Simulation summary

GaAlBAs3 [P3m1, No. 156], under 2.5 GPa pressure; TM; volume per atom 19.0 Å³ per atom